{"formula": "Zn2F5", "sg": "Cmmm, no. 65", "xc": "DFT (PBEsol)", "mass density [g/cm³]": 3.95, "total DOS at the Fermi energy [per eV per atom]": 0.40}